First-principles data

r2SCAN+rVV10 run on hydroxylated m-HfO2(001) slab with 7.6 bridge-bonded OH per nm² of surface, surface Hf atom (bonded to 6 O, and to Cl of the adsorbate; 1.1 Å below the adsorbate-free surface's top heavy atom; one of 2 alike) beside intact adsorbed HfCl4, areal coverage of 0.95 per square nanometer (remark: partly dissociated, with a bond stretched by over 18%) finished: shortest bond length Hf-O = 1.95 Å, longest bond length Hf-O = 2.30 Å, bond length Hf-Cl (to the adsorbate) = 2.66 Å